Calculated properties

Q: What does HSE give for Al1 B1 In2 P4 [Amm2, #38]?
A: The computed smallest direct gap is 1.015 eV.

Task: estimate the HSE06+D3(BJ) result for Mg1 Se4 Tl2 [R-3m, #166].
Answer: computed smallest direct gap 0.681 eV